AlGa4La5 [P4/mmm, no. 123]
functional: vdW-DF2
density of states N(E) averaged over approximately EF ± 0.2 eV: 0.656 states/eV per atom

PdRu2Hf3, (101) slab, ≈12-Å-thick layer, film plane {310} in the underlying cubic frame
functional: HSE12s
density of states N(E) averaged over approximately EF ± 0.2 eV: 0.499 states/eV per atom

(100) Rh8Ru surface [I4/mmm, no. 139], d_slab = 4.0 Å
functional: PBEsol
density of states N(E) averaged over approximately EF ± 0.2 eV: 1.863 states/eV per atom

RuWV, (100) slab, t ≈ 8 Å, outermost Ru atoms replaced with Fe
functional: PBEsol
density of states N(E) averaged over approximately EF ± 0.2 eV: 1.106 states/eV per atom
electron spin polarization in an energy window around EF: -23.55 %
maximum site-projected spin moment: 2.425 μB

FeRhCo2 [I-4m2], (100) surface, 7.2 Å film
functional: r2SCAN+rVV10
density of states N(E) averaged over approximately EF ± 0.2 eV: 0.759 states/eV per atom
electron spin polarization in an energy window around EF: -61.04 %
maximum site-projected spin moment: 3.309 μB

(110) Pt3Ba2 surface [Cmce, no. 64], d_slab = 7.3 Å
functional: BEEF-vdW
density of states N(E) averaged over approximately EF ± 0.2 eV: 0.487 states/eV per atom

ScHf5C6 [C2/m], (010) surface, 14.7 Å film
functional: EV93
density of states N(E) averaged over approximately EF ± 0.2 eV: 0.316 states/eV per atom

Rh2In2Sn [P4/mbm], (101) surface, 11.4 Å film
functional: r2SCAN
density of states N(E) averaged over approximately EF ± 0.2 eV: 0.478 states/eV per atom